First-principles data

Crystal & Space group & Method & Heat of formation [eV per atom] & experiment \\
\hline
Ti$_3$Zr & P6/mmm, no. 191 & r2SCAN meta-GGA & 0.03 & - \\
MoO$_6$Sr$_3$ & R$\bar{3}$, no. 148 & r2SCAN meta-GGA & -2.86 & - \\
coesite (O$_2$Si) & - & r2SCAN meta-GGA & -3.01 & formation enthalpy -907.6 kJ/mol (coesite, 298 K) \\
Mg2GeO4 & Imma & r2SCAN meta-GGA & -2.56 & - \\